First-principles data

Compound  Space group  Functional  Remark  Formation energy from the elements [eV atom⁻¹]  experiment
AlCo2Ga  Fm-3m  DFT-HSE06  -  -0.3  -
LaY2In3  P4/mmm, no. 123  DFT-PBEsol  -  -0.6  -
Hf2ZrS2Te3Se  Cm  PET-MAD-S 1.6 (machine-learned potential)  doubtful: it includes the strain energy of another functional's geometry  -1.4  -
InB3Sb4  Cm  PET-OMat-S (machine-learned potential)  -  0.5  -
AuCNS  R3m, no. 160  DFT (LDA)  -  0.4  -
CaScCu2Sn2  P-3m1, no. 164  DFT-r2SCAN  -  -0.5  -
Pd3NiSi2  P-4m2, no. 115  DFT-PBEsol  -  -0.6  -
SrLaCuGa  F-43m  PET-MAD-S 1.6 (machine-learned potential)  -  -0.3  -
Al2AsSb  R3m  LAK  -  -0.4  -
Hf2RuCu  Fm-3m, no. 225  RPA@PBEsol  doubtful: it includes the strain energy of another functional's geometry  -0.4  -
PtSiP2  P-4m2, no. 115  r²SCAN-L  -  -0.3  -
ordered InAs0.5Sb0.5  Pmn2_1, no. 31  DFT-r2SCAN  -  -0.3  -
Nb6Cu5Rh  C2/m, no. 12  PET-OMat-S (machine-learned potential)  -  0.0  -
SrPbV2O8  P-3, no. 147  DFT-PBEsol  -  -2.2  -
SnGeO4  Pmmm  WC  doubtful: it includes the strain energy of another functional's geometry  -1.7  -
ordered Mg0.5Cd0.5O  I-42d, no. 122  DFT-HSE06  -  -1.8  -
ordered ZrIn0.5Al0.5  P4/mmm, no. 123  PET-OMAD-S (machine-learned potential)  -  -0.4  -
PtMo2S3Se3  P3m1, no. 156  r²SCAN+rVV10  -  -0.5  -
CaScSe2  R-3m, no. 166  SevenNet-l3i5 (machine-learned potential)  -  -1.8  -
YCuSnSeS2  Cc  DFT-r2SCAN  -  -1.2  -
Ga2AlSb3  C222_1, no. 20  DFT-r2SCAN  -  -0.2  -
Ca2PF  Pmmn, no. 59  SevenNet-l3i5 (machine-learned potential)  -  -2.1  -
AuInSe2  R-3m  optB88-vdW  doubtful: it includes the strain energy of another functional's geometry  -0.3  -
SrTiO3  P21/m  DFT-PBEsol  -  -3.2  SrTiO3 (Pm-3m): formation enthalpy = -400.9 kcal/mol (298 K)
HfVSi2C4  P3m1, no. 156  TPSS  doubtful: it includes the strain energy of another functional's geometry  -0.1  -
SrCaAuP  F-43m, no. 216  DFT-HSE06  -  -0.9  -
Rb2LaBiTe4  P2/m, no. 10  BLYP  -  -1.1  -
Li2PbS3  Imm2, no. 44  DFT-r2SCAN  -  -0.9  -
Sn4PN7  R3, no. 146  DFT-r2SCAN  doubtful  0.4  -
NbIr3  P6_3/mmc, no. 194  DFT (LDA)  doubtful: it includes the strain energy of another functional's geometry  -0.6  -
ordered BaIn0.5Ga1.5  Cm, no. 8  DFT-HSE06  -  -0.5  -
Y3SbBi2  P-3m1, no. 164  MACE-MPA-0 (machine-learned potential)  -  -1.0  -